Calculated properties

monoclinic HfO2, Ti–N complex (Ti_Hf–N_O) by DFT-r2SCAN → metastable (4+/3+) level relative to the valence band maximum 0.04 eV, metastable (2+/+) level relative to the valence band maximum 1.22 eV, metastable (+/0) level relative to the valence band maximum 1.10 eV, metastable (0/−) level relative to the valence band maximum 1.02 eV